Calculated properties

Within r2SCAN, Hf6CNO (P312) (-4.5% uniaxial strain along [1-100]) is found to have an a-axis lattice constant of 5.436 Å, a lattice constant c of 5.209 Å, a calculated density of 13.49 g/cc, an avg. NN distance rNN of 2.218 Å, a smallest first-neighbour distance of oxygen of 2.235 Å and a longest O bond length in the first coordination shell of 2.333 Å.
HgTe6Zn5 (P3m1) was studied in HSE06, where its computed smallest direct gap equals 1.353 eV.
MnFe2CuN (P4/mmm) was studied in LDA, where its mean density of states in a window of roughly ±0.2 eV centred on EF equals 1.280 states/eV per atom, its spin polarization near EF equals -33.89 % and its largest on-site spin moment equals 2.659 μ_B.
HfTa5Ti2 (I4/mmm) was studied in PBEsol, where its calculated density equals 13.83 g/cc, its avg. NN distance rNN equals 2.843 Å, its a-axis lattice constant equals 6.558 Å, its lattice constant c equals 6.581 Å and its average nearest-neighbor distance at the 8-coordinate Hf site equals 2.843 Å.
Within r2SCAN, Al4N3P (Cm) is found to have a V/N of 12.5 A^3/atom.
Within PBEsol, Na2S4SnZn (I-42m) is found to have an εs of 7.5.
Within HSE06, CdCu (Pnma) (remark: without LO-TO splitting) is found to have a maximum zone-center phonon frequency (no LO-TO splitting) of 171 cm-1.
Li3Zn (I4/mmm) was studied in PET-OMAD-S (machine-learned potential) (remark: without LO-TO splitting), where its maximum zone-center phonon frequency (no LO-TO splitting) equals 396 cm-1.